MgFe2SiN4 [Pmn2_1, No. 31]
functional: r2SCAN
largest atom-resolved magnetic moment: 3.40 Bohr magnetons
J_s: 0.00 T
lowest energy among non-FM spin configurations, referenced to FM: -508 meV per magnetic atom

TiVO4 [P2_12_12_1, No. 19]
functional: HSE06
formation energy: -2.74 eV/atom

Cs4NiO5 [P-1, No. 2]
functional: r2SCAN+U
formation energy: -1.21 eV/atom

Nb2Au [I4/mmm, No. 139]
functional: r2SCAN
calculated energy band gap: 0.00 eV